Simulation summary

- BaCl6LiY [P-31c, No. 163]: r2SCAN+rVV10 energy above hull 51 meV/atom, cohesive energy 4.43 eV/atom, density 2.87 g/cm³